DFT results

HSE predicts that AsFrO4Sr [P2_1/m] has a calculated band gap of 5.45 eV.